Q: What does LAK give for MgAg (space group R-3m)?
A: The N(E) within ~0.2 eV of E_F is 0.271 states/eV per atom and the ⟨v_F⟩ is 12.73 10⁵ m/s.

Q: What does PET-OMat-S (machine-learned potential) give for orthorhombic F5IPb3 (space group Cmc2_1, #36) (3 GPa)?
A: The V/N is 19.5 Å3/atom.

Task: estimate the MACE-MPA-0 (machine-learned potential) result for MnFePtNi (space group P3m1) (remark: without LO-TO splitting).
Answer: ω_max(Γ) 224 cm^-1

Q: What does WC give for MoTiCr2N4 (space group P2/m) (on the lattice of HfTiCr2N4)?
A: The net magnetic moment μ is 0.50 Bohr magnetons per atom.